amorphous In-Ga-Zn oxide (In:Ga:Zn = 3:2:1), Ga atom (bonded to 5 O at 1.86 to 2.16 Å), defect-free, quenched sample 8 | HSE06 on r2SCAN geometries (remark: such values missed their lab check; a learned potential made the glass) | C_Q(⁷¹Ga) -18.4 MHz
aluminium nitride, complex of a substitutional Y impurity at the Al site and a substitutional Zn impurity at the Al site, charge +1, spin 1, about C1 symmetry, nucleus: N with 3 Al at 1.91 Å and 1 Zn at 2.19 Å, 3.31 Å from the atom with the most spin | HSE06 | isotropic hyperfine parameter A_iso of ¹⁴N 7.75 MHz | axial part b of the ¹⁴N hyperfine interaction (A∥ = a_iso + 2b) 14.1 MHz | CQ(¹⁴N) 5.37 MHz | asymmetry of the EFG tensor 0.03 | integrated spin magnetization in the atom's Voronoi volume 0.588 electrons | local s-channel spin population (PAW-sphere projection) 0.013 electrons